DFT results

Formula & Space group & Case & Method & Remark & Result \\
\hline
V$_4$InAlC$_2$ & P$\bar{6}$m2, #187 & - & r2SCAN & - & density of states N(E) averaged over approximately E$_F$ ± 0.2 eV 0.602 states/eV per atom \\
Cs$_2$NaMnH$_6$ & P$\bar{3}$m1, #164 & neutral Na monovacancy (V$_{\mathrm{Na}}$), 60 atoms per supercell & r2SCAN & - & total spin moment m$_s$ of the cell 13 μB; maximum local spin moment 2.173 μB \\
ScRhSi$_3$(100) surface & Cmmm, #65 & 5.9 Å thick film & HSE12s & doubtful: it includes the strain energy of another functional's geometry & specific surface energy 1.69 J/m² \\
Y$_4$ZnSe$_3$ & I4/mmm, #139 & - & GAM & - & density of states N(E) averaged over approximately E$_F$ ± 0.4 eV 0.528 states/eV per atom \\
grossite (calcium dialuminate) & - & C replacing O (C$_{\mathrm{O}}$) (site 1 of 4), substituted fraction x = 1/28 & LDA & doubtful: it includes the strain energy of another functional's geometry & substitutional energy 9.67 eV \\
In$_6$Al$_2$N$_5$P$_3$ & P1, #1 & Co replacing Al (Co$_{\mathrm{Al}}$) (next to 1 N), substituted fraction x = 1/4 & PBEsol & doubtful: it relaxed to a cell whose proportions differ from the given one's by over 8% & substitutional energy 1.84 eV \\
Li$_3$Ba$_2$NbN$_4$(001) surface & C2/c, #15 & 9.6 Å thick film & PET-MAD-S 1.6 (machine-learned potential) & - & specific surface energy 0.96 J/m² \\
InGaS$_3$ & P6$_1$, #169 & Zn replacing Ga (Zn$_{\mathrm{Ga}}$), substituted fraction x = 1/6 & r2SCAN & - & unit cell dimension a 6.743 Å; unit-cell edge length c 18.12 Å; ⟨d$_{NN}$⟩ (dopant site, 4-fold coordination) 2.324 Å; change in average atomic volume -0.512 % \\